DFT results

r2SCAN+rVV10 run on Mo(110)-(2×1)-O (θ = 1/2, 3-fold hollow sites), C atom (bonded to 2 N, and to Mo of the surface) of intact adsorbed 1,3-dimethylimidazol-2-ylidene, coverage 0.89 per nm² finished: bond length C-N = 1.37 Å, bond length C-Mo (to the surface) = 2.30 Å, height above the adsorbate-free surface's top heavy atom = 1.3 Å
HSE06 at r2SCAN's lattice run on beta-silicon nitride, C_Si–C_Si center, charge -4, C1 but nearly Cs symmetry (remark: the structure may be metastable in r2SCAN; further local modes may be missing) finished: bond length C-N (the shortest at the defect) = 1.185 Å, bond length C-C (at the defect) = 1.307 Å
r2SCAN+rVV10 run on hydroxylated monoclinic HfO2(-111), with 2.3 terminal OH and 2.3 bridging OH per nm², C atom (bonded to 2 N, and to Hf of the surface) of intact adsorbed 1,3-dimethylimidazol-2-ylidene, coverage 0.76 per nm² finished: bond length C-N = 1.37 Å, bond length C-Hf (to the surface) = 2.49 Å, height above the adsorbate-free surface's top heavy atom = 0.9 Å
r2SCAN+rVV10 run on α-cristobalite SiO₂(101) with 4.9 Q³ silanols/nm², C atom (in C8H19MoN2O; bonded to N and 3 C; one of 2 alike) of the adsorbed product of the step O-Mo(NtBu)2(NMe2)* + H2O → O-Mo(NtBu)2(OH)* + HNMe2 (earlier: Mo(NtBu)2(NMe2)2 binds at O-H and loses NMe2 as HNMe2), coverage 0.61 per nm² (remark: the product may have lower forms) finished: bond length C-N = 1.45 Å, bond length C-C = 1.53 Å, height above the adsorbate-free surface's top heavy atom = 3.2 Å